{"compound": "β-RhBi2", "method": "HSE06 + SOC", "intrinsic conductivity per unit relaxation time (σ/τ) at room temperature [×10¹⁸ per Ω m s]": 43, "intrinsic conductivity per unit relaxation time (σ/τ) at T = 600 K [×10¹⁸ per Ω m s]": 47, "intrinsic conductivity per unit relaxation time (σ/τ) at T = 900 K [×10¹⁸ per Ω m s]": 52}
{"compound": "ordered AlAs0.5P0.5", "space_group": "#122", "method": "r2SCAN + SOC", "a-axis electrical conductivity per relaxation time σ/τ of the undoped material at 900 K [×10¹⁸ per Ω m s]": 0.00017, "undoped electrical conductivity over relaxation time along the c axis at 900 K [×10¹⁸ per Ω m s]": 0.00016}
{"compound": "Y2GeNbN5", "space_group": "#36", "method": "r2SCAN + SOC", "remark": "The undoped crystal's own electrons and holes change the coefficient by 10 μV/K or more up to 10¹⁸ per cm³ at 600 K and up to 10¹⁹ at 900 K, and the second set's often at heavier doping and lower temperature too. Those values, of which some even have their sign reversed, hang on the gap, and on giving electrons and holes the same relaxation time. r2SCAN usually makes a gap too narrow. HSE06 gives these bands a gap of 1.09 eV", "undoped electrical conductivity over relaxation time along the c axis at room temperature [×10¹⁸ per Ω m s]": 1.3e-05, "undoped electrical conductivity over relaxation time along the c axis at 600 K [×10¹⁸ per Ω m s]": 0.011, "undoped electrical conductivity over relaxation time along the c axis at 900 K [×10¹⁸ per Ω m s]": 0.14}
{"compound": "YAl3C3", "space_group": "#194", "method": "r2SCAN + SOC", "remark": "The undoped crystal's own electrons and holes change the coefficient by 10 μV/K or more up to 10¹⁸ per cm³ at 300 K, up to 10¹⁹ at 600 K and up to 10²⁰ at 900 K, and the second set's often at heavier doping and lower temperature too. Those values, of which some even have their sign reversed, hang on the gap, and on giving electrons and holes the same relaxation time. r2SCAN usually makes a gap too narrow. HSE06 gives these bands a gap of 0.60 eV", "intrinsic conductivity per unit relaxation time (σ/τ) at room temperature [×10¹⁸ per Ω m s]": 0.032, "intrinsic conductivity per unit relaxation time (σ/τ) at T = 600 K [×10¹⁸ per Ω m s]": 0.71, "intrinsic conductivity per unit relaxation time (σ/τ) at T = 900 K [×10¹⁸ per Ω m s]": 2.5}